{"compound": "amorphous HfO2 with 6.7 F per nm²", "system": "reaction Hf* + 4 F* + 3 H(Me2amd)(g) → Hf vacancy + HfF(Me2amd)3(g) + 3 HF(g) (Me2amd = N,N'-dimethylacetamidinate) at a top Hf atom (originally bonded to 5 F and 1 O), 1.19 nm² cell", "method": "HSE06-D3(BJ)//r2SCAN+rVV10", "remark": "r2SCAN+rVV10 missed its lab check on which materials etch; one patch of a glass that a learned potential made; the surface is metastable, as it has a lower form", "overall reaction energy per atom removed [eV]": 5.11}
{"compound": "α-AlF3(01-12) at its fivefold site", "system": "reaction Al* + 3 F* + SiCl4(g) → Al vacancy + AlF2Cl(g) + SiFCl3(g) at a top Al atom (originally bonded to 5 F), 1.92 nm² cell", "method": "r2SCAN+rVV10", "remark": "this method missed its lab check on which materials etch", "overall reaction energy per atom removed [eV]": 5.36}
{"compound": "amorphous Al2O3 with 7.2 F/nm²", "system": "reaction Al* + 3 F* + 2 HCOOH(g) → Al vacancy + AlF(HCOO)2(g) + 2 HF(g) at a top Al atom (originally bonded to 2 O and 2 F), 1.11 nm² cell", "method": "HSE06-D3(BJ)//r2SCAN+rVV10", "remark": "r2SCAN+rVV10 missed its lab check on which materials etch; one patch of a glass that a learned potential made; the surface is metastable, as it has a lower form", "overall reaction energy per atom removed [eV]": 3.00}
{"compound": "β-ZrF4 (-111) surface", "system": "reaction Zr* + 4 F* + 2 HBr(g) → Zr vacancy + ZrF2Br2(g) + 2 HF(g) at a top Zr atom (originally bonded to 6 F), 1.80 nm² cell", "method": "rev-vdW-DF2//r2SCAN+rVV10", "remark": "r2SCAN+rVV10 missed its lab check on which materials etch", "overall reaction energy per atom removed [eV]": 2.48}
{"compound": "NiCl2(10-14)", "system": "reaction Ni* + 2 Cl* + NH3(g) → Ni vacancy + NiCl(NH2)(g) + HCl(g) at a top Ni atom (originally bonded to 5 Cl), 1.44 nm² cell", "method": "ωB97M-V//r2SCAN+rVV10", "remark": "r2SCAN+rVV10 missed its lab check on which materials etch", "overall reaction energy per atom removed [eV]": 4.44}
{"compound": "bulk crystalline ZrF4", "space_group": "C2/c", "system": "etch reaction ZrF4(s) + 4 H2(g) → ZrH4(g) + 4 HF(g)", "method": "rev-vdW-DF2//r2SCAN+rVV10", "remark": "only r2SCAN+rVV10 has a lab check's verdict", "overall reaction energy per atom removed [eV]": 11.45}
{"compound": "HfF4(100)", "system": "reaction Hf* + 4 F* + CH3SH(g) → Hf vacancy + HfF3(SCH3)(g) + HF(g) at a top Hf atom (originally bonded to 6 F), 1.52 nm² cell", "method": "rev-vdW-DF2//r2SCAN+rVV10", "remark": "r2SCAN+rVV10 missed its lab check on which materials etch", "overall reaction energy per atom removed [eV]": 3.62}
{"compound": "GaF3 (01-12) facet at its site of sixfold coordination", "system": "reaction Ga* + 3 F* + 3 CH4(g) → Ga vacancy + Ga(CH3)3(g) + 3 HF(g) at a top Ga atom (originally bonded to 6 F), 2.01 nm² cell", "method": "r2SCAN+rVV10", "remark": "this method missed its lab check on which materials etch", "overall reaction energy per atom removed [eV]": 7.70}